First-principles data

With MACE-MPA-0 (machine-learned potential), we obtain for NbHf2C3 (space group P-3m1) (+1.6% uniaxial strain along [0001]) (remark: without LO-TO splitting) a maximum zone-center phonon frequency (no LO-TO splitting) of 626 cm-1. With r2SCAN, we obtain for Zr4SiSn (space group I422) a DOS within ~0.2 eV of EF of 0.428 states/eV per atom, a directionally averaged bare plasma frequency of 3.256 eV, a ħω_p,ab of 2.697 eV, a ħω_p,c of 4.155 eV, a direction-averaged ρλ of 22.32 10⁻¹⁶ Ω m² and a basal-plane ρλ of 29.88 10⁻¹⁶ Ω m². Calculations on LiHg2TlSe2S2 (space group C2) with LDA (remark: doubtful: it includes the strain energy of another functional's geometry) yield an enthalpy of formation of -0.43 eV/atom. With MACE-MPA-0 (machine-learned potential), we obtain for ZrLiSe2 (space group P-3m1) a lowest ω_opt(Γ) (< 0 if imaginary) of 128.1 cm-1.